First-principles data

At the PBEsol on HSE06 geometries level, the v$_\text{N}$–v$_\text{B}$ pair in zincblende BN (charge +1, spin 1/2, about Cs symmetry, nucleus: B with 4 N at 1.47 to 1.60 Å, 3.06 Å from the atom with the most spin, mean of 2 alike) shows an isotropic ¹¹B hyperfine coupling a of -3.80 MHz, an axial ¹¹B hyperfine coupling b (A∥ = a + 2b) of 0.78 MHz, a quadrupole coupling eQVzz/h of ¹¹B of -1.25 MHz and a net spin on the atom (in its Voronoi cell) of -0.001 electrons.
According to PBEsol on HSE06 geometries, B on Si's site next to Sn on Si's site in alpha-quartz SiO2 [P3221] (charge 0, spin 1/2, about C1 symmetry, nucleus: B with 4 O at 1.40 to 1.50 Å, part of the defect, 1.5 Å from the atom with the most spin) has an isotropic ¹¹B hyperfine coupling a of -14.6 MHz, an axial ¹¹B hyperfine coupling b (A∥ = a + 2b) of -2.33 MHz, a quadrupole coupling eQVzz/h of ¹¹B of 1.04 MHz and a net spin on the atom (in its Voronoi cell) of -0.011 electrons.
According to PBEsol on HSE06 geometries, the v$_\text{Ga}$–B$_\text{Ga}$ pair in GaN (charge -1, spin 1, about C1 symmetry, nucleus: B with 4 N at 1.60 to 1.66 Å, part of the defect, 1.6 Å from the atom with the most spin) has an isotropic ¹¹B hyperfine coupling a of -8.23 MHz, an axial ¹¹B hyperfine coupling b (A∥ = a + 2b) of 1.12 MHz, a quadrupole coupling eQVzz/h of ¹¹B of -0.31 MHz and a net spin on the atom (in its Voronoi cell) of -0.005 electrons.
According to DFT-HSE06, the B$_\text{Si}$ defect in sinoite (Si$_{2}$N$_{2}$O) (charge +1, spin 1, about C1 symmetry, nucleus: B with 1 O at 1.42 Å and 3 N at 1.53 to 1.65 Å, part of the defect, 1.63 Å from the atom with the most spin) (remark: in a test radical the isotropic part was over 25% off the all-electron value) has an isotropic ¹¹B hyperfine coupling a of -15.7 MHz and an axial ¹¹B hyperfine coupling b (A∥ = a + 2b) of 0.88 MHz.
According to DFT-HSE06, the C$_\text{N}$–B$_\text{Si}$ pair in β-Si$_{3}$N$_{4}$ (charge +1, spin 1/2, on the N site with 3 Si at a mean 1.73 Å, about C1 symmetry, nucleus: B with 3 N at 1.47 to 1.50 Å, part of the defect, 2.72 Å from the atom with the most spin) (remark: in a test radical the isotropic part was over 25% off the all-electron value) has an isotropic ¹¹B hyperfine coupling a of -1.07 MHz and an axial ¹¹B hyperfine coupling b (A∥ = a + 2b) of 0.94 MHz.
According to r2SCAN on HSE06 geometries, the O$_\text{i}$–B$_\text{Si}$ pair in 4H-SiC [No. 186] (4H polytype, charge 0, spin 1/2, on the hexagonal site of Si, about C1 symmetry, nucleus: B with 1 O at 1.38 Å and 2 C at 1.59 Å, part of the defect, 2.59 Å from the atom with the most spin) (remark: in a test radical the isotropic part was over 25% off the all-electron value) has an isotropic ¹¹B hyperfine coupling a of -1.77 MHz and an axial ¹¹B hyperfine coupling b (A∥ = a + 2b) of 2.26 MHz.
At the DD-PBE0 on HSE06 geometries level, interstitial B in monoclinic HfO2 [P21/c] (charge 0, spin 1/2, about C1 symmetry, nucleus: B with 2 O at 1.48 to 1.50 Å and 3 Hf at 2.36 to 2.74 Å, part of the defect and with the most spin) (remark: this charge is never the stable one) shows an isotropic ¹¹B hyperfine coupling a of 91.7 MHz, an axial ¹¹B hyperfine coupling b (A∥ = a + 2b) of 26.9 MHz, a quadrupole coupling eQVzz/h of ¹¹B of -2.17 MHz and a net spin on the atom (in its Voronoi cell) of 0.413 electrons.
According to PBEsol on HSE06 geometries, the B$_\text{Si}$–Au$_\text{Si}$ pair in Si (charge 0, spin 1, about C1 symmetry, nucleus: B with 3 Si at 2.05 to 2.06 Å and 1 Au at 2.27 Å, part of the defect and with the most spin) (remark: the ground state is unsure) has an isotropic ¹¹B hyperfine coupling a of 7.30 MHz, an axial ¹¹B hyperfine coupling b (A∥ = a + 2b) of 6.20 MHz, a quadrupole coupling eQVzz/h of ¹¹B of 0.73 MHz and a net spin on the atom (in its Voronoi cell) of 0.245 electrons.
At the r2SCAN on HSE06 geometries level, B on Si's site in HfSiO4 [I41/amd] (charge 0, spin 1/2, about Cs symmetry, nucleus: B with 4 O at 1.45 to 1.63 Å, part of the defect, 1.63 Å from the atom with the most spin) (remark: in a test radical the isotropic part was over 25% off the all-electron value) shows an isotropic ¹¹B hyperfine coupling a of -15.7 MHz and an axial ¹¹B hyperfine coupling b (A∥ = a + 2b) of 2.16 MHz.
At the DFT-HSE06 level, the v$_\text{C}$–B$_\text{C}$ pair in cubic diamond (C) (charge 0, spin 1/2, about Cs symmetry, nucleus: B with 3 C at 1.55 Å, part of the defect, 2.69 Å from the atom with the most spin) (remark: may be spin-contaminated; in a test radical the isotropic part was over 25% off the all-electron value) shows an isotropic ¹¹B hyperfine coupling a of -3.80 MHz and an axial ¹¹B hyperfine coupling b (A∥ = a + 2b) of -0.79 MHz.